Calculations on P on the O site in wurtzite BeO in P63mc, no. 186 (neutral, 1 unpaired electron, 1e20 defects/cm³, averaged over directions) with HSE06 (partly with r²SCAN force constants) + T-matrix and Boltzmann transport (remark: the same calculation in r2SCAN missed its lab check; leaves out scattering by the defect's spin or reorientation; the change in the bonds probably reaches beyond the atoms calculated; from a small supercell, whose images affect the defect strongly) yield a phonon thermal conductivity at 300 K with mean free paths limited to 20 nm by boundary scattering of 40.4 W/m·K, a phonon thermal conductivity at 300 K with mean free paths limited to 100 nm by boundary scattering of 78.7 W/m·K and a phonon thermal conductivity at 300 K with mean free paths limited to 1000 nm by boundary scattering of 117 W/m·K.
Calculations on the exchange of a solute Nb atom with a neighboring Cu vacancy in Cu in Fm-3m, no. 225 (2.53 Å jump with fractional vector 0, 0.5, 0.5) with PBEsol + a wind-force scattering model (remark: the same calculation in r2SCAN missed its lab check; may depend on the cell's size) yield a wind effective charge–resistivity product K for current along the hop direction (negative if the atom is pushed with the electrons) of -664 μΩ-cm.
Calculations on the reaction O-[C4H12NSi]* + Hf(MeCp)2Me2 → O-Hf(MeCp)2Me* + [C4H12NSi]Me (Hf(MeCp)2Me2 = dimethylbis(methylcyclopentadienyl)hafnium) at a full inhibitor layer of bis(dimethylamino)dimethylsilane (bound by SiMe2(NMe2)2 + H* → SiC4H12N* + C2H7N; 1.7 per nm²), less one molecule per cell, on amorphous HfO2 with 6.7 OH per nm² (1.19 nm² cell) with ωB97M-V//r²SCAN+rVV10 (remark: not checked against measurements; one patch of a glass that a learned potential made; other bonds change too) yield a ΔE, separated reactants → adsorbed products of -1.64 eV and an E(separated products) − E(separated reactants) of -0.21 eV.
With r²SCAN+rVV10, we obtain for pseudomorphic Ni on Pd(100) a pseudomorphic strain of the layer relative to its own face-centred cubic (100) plane (positive when stretched) of 12.2 % and an ε∥ relative to bcc (100) at the same atomic volume (+ tensile, − compressive) of 0.0 %.